Formula  Case  Method  Remark  Result
amorphous InGaZnO4 cooled from the melt at 3 K/ps  O atom (neighbours Zn at 1.97 Å (which has 4 O), In at 2.23 Å (6 O), In at 2.26 Å (6 O), In at 2.27 Å (6 O)), quenched, defect-free, sample ID 4, 1 eV broadening applied, energy calibrant: measured ZnO peak  r2SCAN with half a core hole  not checked against measurements; a learned potential made the glass  O K-edge σ_abs at peak 1 of 3 1.37 Mb; absolute height of the 2nd of 3 peaks in the oxygen K-edge absorption spectrum 0.92 Mb; peak absorption cross section σ_peak at the oxygen K edge (3rd peak out of 3) 0.85 Mb
amorphous InGaZnO_x (In/Ga/Zn molar ratio 3/1/2)  O atom (neighbours Ga at 1.87 Å (which has 4 O), In at 2.17 Å (5 O), In at 2.17 Å (5 O); 2.91 Å from the defect) at an O vacancy (charge +2; the missing O was bonded to 1 In, 1 Ga and 2 Zn; nearest metals Zn at 2.3 Å, In at 2.7 Å, Zn at 2.7 Å, Ga at 2.9 Å and Ga at 3.3 Å), broadening = 1 eV, energy calibrated to expt. ZnO peak  LAK with a full core hole on r2SCAN geometries  not checked against measurements; a learned potential made the glass  O K-edge σ_abs at peak 1 of 2 1.00 Mb; absolute height of the 2nd of 2 peaks in the oxygen K-edge absorption spectrum 0.87 Mb
amorphous In-Ga-Zn oxide (In:Ga:Zn = 1:3:2)  O atom (neighbours Ga at 1.87 Å (which has 4 O), Zn at 1.95 Å (4 O), In at 2.15 Å (6 O), In at 2.24 Å (6 O)), defect-free, quenched sample 2, 1 eV broadening, energy scale calibrated to ZnO's measured peak  LAK with a full core hole on r2SCAN geometries  not checked against measurements; a learned potential made the glass  O K-edge σ_abs at peak 1 of 2 1.10 Mb; absolute height of the 2nd of 2 peaks in the oxygen K-edge absorption spectrum 0.81 Mb
amorphous Ga2O3  O atom (neighbours Ga at 1.83 Å (which has 4 O), Ga at 1.91 Å (5 O), Ga at 1.93 Å (6 O)), defect-free, quenched sample 2, 1 eV broadening, energy scale calibrated to ZnO's measured peak  LAK with a full core hole on r2SCAN geometries  not checked against measurements; a learned potential made the glass  O K-edge σ_abs at peak 1 of 2 1.31 Mb; absolute height of the 2nd of 2 peaks in the oxygen K-edge absorption spectrum 0.60 Mb